Computed values

Crystal	Symmetry	Case	Method	Remark	Result
monoclinic (P21/c) HfO2 with Al on 12.5% of the cation sites and compensating vacancies on 3.12% of the O sites, with the dopants clustered on neighbouring sites	-	no external stress, supercell composition Hf₂₈Al₄O₆₂	DFT-r2SCAN	-	mean static dielectric constant at fixed strain 17.2; lowest principal static dielectric constant at constant strain 15.0; intermediate principal value of the clamped static dielectric tensor 16.9; largest principal static εr at constant strain 19.8
H_i defect in amorphous In-Zn oxide, cation ratio In:Zn = 2:1	-	structure 7, 168 atoms per cell, EF = EC, μ = ½E(H₂)	HISS	a learned potential made the glass; not checked against measurements; includes a lasting rearrangement of the glass	energy of formation at the most favourable site as a hydroxyl group with two neighbouring trapped electrons (charge -1) -0.24 eV
InGaZnO₄ (amorphous, 6.9 surface OH per nm²)	-	surface O atom (bonded to Ga, and to Mo of the adsorbate; level with the adsorbate-free surface's top heavy atom) beside the adsorbed product of the step O-H* + MoO2Cl2 → O-MoO2Cl* + HCl, surface coverage 0.86 nm⁻²	r2SCAN+rVV10	one small patch, and a learned potential made the glass; the surface is metastable, as it has a lower form; the product may have lower forms	d(O–Ga) 1.82 Å; oxygen–molybdenum bond distance to the adsorbate 1.83 Å
reaction of adsorbed TaH₂ with adsorbed H to form adsorbed TaH and adsorbed H₂ on the Si-terminated (101̄2) facet of TaSi₂	-	-	r2SCAN+rVV10//rev-vdW-DF2	the same calculation in rev-vdW-DF2 missed its lab check; the surface itself rearranges	energy barrier measured from the isolated adsorbed reactants 1.26 eV
monoclinic HfO2	P21/c	Ru on Hf's site, charge +1, spin 3/2, about C1 symmetry, nucleus: Hf with 7 O at 2.03 to 2.22 Å, 3.18 Å from the atom with the most spin	r2SCAN on HSE06 geometries	hardly checked against measurements for such a metal; the isotropic part lacks core polarization	¹⁷⁷Hf Fermi contact hyperfine interaction 9.14 MHz; ¹⁷⁷Hf anisotropic hyperfine parameter b (A∥ = a + 2b) 0.81 MHz
Cu	Fm3̄m	Co_Cu at the (111) extrinsic stacking fault	RPBE on r2SCAN geometries	not checked against measurements	ΔE_seg (site adjacent to the fault plane, nearest position, negative = segregation favored) 0.017 eV; ΔE_seg (most favorable site near the fault, negative = segregation favored) 0.007 eV
benzene adsorbed on α-cristobalite SiO2(101) with 2.4 OSiMe3 and 2.4 OH per nm²	-	coverage 0.61 per nm², intact	rev-vdW-DF2//r2SCAN+rVV10	not checked against measurements; one of several forms of this termination	adsorption energy (negative if bound) -0.45 eV
clean α-Al₂O₃(0001)	-	etch step *OH + *OH → *O + H2O(g) (H2O forming from OH and a neighbouring OH; once the site has reacted with 2 HCl), 1.37 nm² supercell	rev-vdW-DF2//r2SCAN+rVV10	not checked against measurements; other bonds change too; the initial surface may have a lower form	ΔE_rxn (separated products, best site found) 2.44 eV
reaction Ti(CH3)2Cp2* → Ti(CH3)2(Cp)* + (Cp)* on Al-terminated Al3Ti(110)	-	-	optB88-vdW//rev-vdW-DF2	the same calculation in rev-vdW-DF2 missed its lab check; it probably has a faster way to split; only an estimate, as no saddle converged	ETS − EIS, with the adsorbed reactant as initial state 1.93 eV; ETS − E(gas-phase reactant) 1.18 eV
bare Ru(0001) surface	-	surface Ru atom (bonded to 9 Ru, and to Zn of the adsorbate; level with the adsorbate-free surface's top heavy atom; one of 3 alike) beside reacted ZnMe2 (split into CH3Zn (on Ru) and CH3 (on Ru)), surface coverage 0.99 nm⁻²	r2SCAN ΔSCF on r2SCAN+rVV10 geometries	its lab check passed, but had no case like this; other products may be lower	Ru 3d5/2 core-level binding energy (CLBE, Fermi-level reference, aligned to one measured peak) 279.63 eV; Ru 3d5/2 binding energy shift relative to the substrate peak -0.37 eV; initial-state component of the Ru 3d5/2 binding energy shift with respect to the substrate line -0.30 eV; Ru 3d5/2 final-state shift vs. the substrate line -0.07 eV
amorphous indium-zinc oxide (1:1 In:Zn)	-	15 O atoms (those within 4 Å of the defect) at an O vacancy holding two H (charge 0; as two H on metals; the missing O was bonded to 4 In; nearest metals In at 2.1 Å, In at 2.1 Å, In at 2.3 Å, In at 2.5 Å and In at 3.5 Å)	DFT-r2SCAN	not checked against measurements; a learned potential made the glass; includes a lasting rearrangement of the glass	average initial-state O 1s core-level binding energy shift relative to the same atoms in the defect-free structure 0.12 eV
antiparallel 2L SnSe₂ at the AbC AcB → AbC BaC sliding midpoint	-	ε_biaxial = +4%, registry given bottom first, anions in caps	rev-vdW-DF2	not checked against measurements; sensitive to the choice of valence shells	total energy relative to the AbC AcB stacking 38.10 meV per unit cell; van der Waals gap (distance between facing atomic planes) 2.861 Å
TiN(100) (clean surface)	-	inhibitor layer of 1,2-ethanedithiol (bound by ethanedithiol → C2H5S2* + ½ H2), surface cell area 1.78 nm²	r2SCAN+rVV10	this method missed its lab check on layers' densities and losses	reaction energy per additional molecule on increasing the coverage from 0 to 0.6 nm⁻² -2.02 eV; reaction energy per additional molecule on increasing the coverage from 0.6 to 1.1 nm⁻² -2.16 eV; reaction energy per additional molecule on increasing the coverage from 1.1 to 1.7 nm⁻² -2.03 eV; reaction energy per additional molecule on increasing the coverage from 1.7 to 2.2 nm⁻² -2.17 eV; reaction energy per additional molecule on increasing the coverage from 2.2 to 2.8 nm⁻² -2.15 eV; reaction energy per additional molecule on increasing the coverage from 2.8 to 3.4 nm⁻² -1.62 eV
IrCl(CO)₂* → IrCl(CO)* + CO* on Ir(111) with 3.9 CO/nm² preadsorbed	-	supercell area of 1.03 nm²	harmonic transition-state theory on RPBE//rev-vdW-DF2	the barrier may be too high, as the path starts above the reactants' lowest state	log10 of the rate constant of the forward reaction in s⁻¹ at 200 °C 6.2; log10 of the rate constant of the forward reaction in s⁻¹ at 300 °C 7.4; log10 of the rate constant of the forward reaction in s⁻¹ at 400 °C 8.1; log10 of the reverse reaction rate per site in s⁻¹ at unit coverages and 300 °C 5.8
pristine W(110)	-	reaction 2 SiC4H11O3* → SiC4H10O3* + C4H10 + SiH2O3* at a full inhibitor layer of butyltrihydroxysilane (bound by Si(nBu)(OH)3 → SiC4H11O3* + ½ H2; 5.4 per nm²), surface cell area 1.48 nm²	RPBE//r2SCAN+rVV10	r2SCAN+rVV10 missed its lab check on layers' densities and losses; other bonds change too	energy barrier 2.06 eV
Cl substituting for Al at the coincidence interface of Al3Sc(111) with Si-terminated 3C-SiC(111)	-	1 solute per 1.16 nm², 4:13 surface unit cell match, twist angle 13.9°, SiC strain 4.1% and 4.1%	RPBE	the same calculation in r2SCAN missed its lab check; an idealized interface, with no sites tried inside the SiC; the conductor would break within itself first	change in Griffith work of interfacial separation per solute atom (Rice-Wang, negative if embrittling), solute on the Al₃Sc fracture surface -1.62 eV
polar orthorhombic (Pca21) Hf₀.₅Zr₀.₅O₂ with La on 6.25% of the cation sites and F on 3.12% of the anion sites	-	no applied stress, random alloy modelled by one Hf₁₅Zr₁₅La₂O₆₂F₂ SQS, single-domain, axis convention: 1 the longest axis, 3 parallel to P on the fluorite-referenced branch	DFT (LDA)	not checked against measurements	piezoelectric stress constant e33 -1.62 C/m2; piezoelectric stress constant e31 -1.24 C/m2; piezoelectric stress constant e32 -1.34 C/m2; piezoelectric stress constant e15 -0.15 C/m2; piezoelectric stress constant e24 0.79 C/m2
aq. H₂O₂ oxidation of SiH(OH)₂-GeH₃ (Si-Ge bond, SiGe cluster model)	-	microsolvated by 3 additional H2O, etchant at 1 M, multistep oxidative route, not the lowest identified	ωB97M-V/C-PCM//B3LYP-D4	this method missed its lab check; ωB97M-V's barriers for Ge and SiGe are far above those from measured etch rates	Gibbs free energy barrier at 25 °C (largest rise from the reactants or any preceding minimum) 121.1 kJ mol⁻¹
Al(111) + 0.9 F nm⁻² (terrace)	-	etch step *Al + *F → AlF(g) (the Al is an adatom, and takes F from the terrace), 1.10 nm² supercell	r2SCAN+rVV10	not checked against measurements	energy of reaction with the products at infinite separation 1.00 eV; reaction energy to the adsorbed products, before desorption -0.21 eV; energy change on desorption of the gaseous product 1.21 eV; reaction energy to the adsorbed product in its lowest form found -0.57 eV; product desorption energy, starting from its lowest-energy adsorption mode found 1.57 eV
Rh	Fm3̄m	H_i at the pure edge dislocation, b = (1/2)⟨110⟩,, slip vector 1/2⟨110⟩ on (111), line sense along ⟨112⟩, one defect per 9.3 Å of dislocation length	r2SCAN on PBEsol geometries	this method missed its lab check in other metals	dislocation binding energy Eb (Eb > 0 means attraction) 0.25 eV
Si(100)(2×1)-H, one H atop each dimer atom	-	etch step (*Si)SiF3 + HF(g) → *SiH + SiF4(g) (HF breaking the last Si-Si back bond; once the site has reacted with 2 HF), 1.18 nm² supercell	transition-state theory on rev-vdW-DF2//r2SCAN+rVV10	r2SCAN+rVV10 missed its lab check on barriers	log10(rate/s⁻¹) per free site, from the gas at 1 Torr and 25 °C -17.2; log10(rate/s⁻¹) per free site, from the gas at 1 Torr and 250 °C -8.8; log10(rate/s⁻¹) per free site, from the gas at 1 Torr and 600 °C -4.2; log10 of the kinetic constant in s⁻¹ for the adsorbed molecule passing over the barrier at 25 °C -10.8; log10 of the kinetic constant in s⁻¹ for the adsorbed molecule passing over the barrier at 250 °C -1.2
gas-phase dissociation GaH2(OEt) → GaH2 + OEt	-	-	B2GP-PLYP-D3(BJ)//ωB97X-D3(BJ)	not checked against measurements; a structure keeps a stray imaginary mode	bond cleavage energy at 0 K 4.09 eV
amorphous Si3N4 with 4.3 NH2 and 4.3 NH per nm²	-	reaction [C4H10O3Si]H* + Hf(NMe2)4 → [C4H10O3Si]Hf(NMe2)3* + HNMe2 (Hf(NMe2)4 = tetrakis(dimethylamido)hafnium) at a full inhibitor layer of butyltrihydroxysilane (bound by Si(nBu)(OH)3 + NH2* → SiC4H11O3* + NH3; 3.4 per nm²), less one molecule per cell,, 1.16 nm² cell, gas at 10 Pa	transition-state theory on rev-vdW-DF2//r2SCAN+rVV10	not checked against measurements; an unconfirmed saddle; its edge-sharing tetrahedra may be unusually reactive; one patch of a glass that a learned potential made; the reference layer relaxed to a lower form; the slab has a lower form; with estimated vibrations	Arrhenius parameter Ea for the rate constant from the adsorbed state at 250 °C 0.14 eV; decadic logarithm of the rate coefficient in s⁻¹ for reaction out of the adsorbed state at 250 °C 8.2; log10 of the reverse rate constant in s⁻¹ at 250 °C 8.3; decadic logarithm of the reaction probability per incident molecule at 250 °C -0.6
Mo(CO)₆* dissociation into Mo(CO)₅* and CO* on Mo(321)	-	-	RPBE//rev-vdW-DF2	this method puts whole depositions too far uphill	reaction energy at infinite separation of the adsorbed species -0.91 eV